| Formula | Symmetry | System | Functional | Remark | Result |
|---|---|---|---|---|---|
| rhombohedral NiPt₃Hf₄Ge₄ | R3m, no. 160 | - | GGA-PBEsol | - | K0 161 GPa |
| AgLiHgSiS4 | I-4 | - | r²SCAN | - | hole effective mass (harmonic mean over directions) 1.330 m₀ |
| WPdPt | Cmcm | +3.6% biaxial strain in the (100) plane, other dimensions held | HSEsol | - | D(E) averaged from about 0.2 eV below to about 0.2 eV above EF 0.508 states/eV per atom; strain-induced change in total energy 79.77 meV per atom; half-trace of the in-plane stress tensor (compression negative) 22.15 GPa |
| monoclinic Pb₂HgCl₄ | C2/m, no. 12 | - | HSE | doubtful: it includes the strain energy of another functional's geometry | heat of formation -0.99 eV/atom |